First-principles data

* FeNb2Ta5 in Pbam, No. 55: r²SCAN volume per atom 17.2 Å3/atom
* RbCsBrCl in F-43m, No. 216: r²SCAN+rVV10 volume per atom 34.3 Å3/atom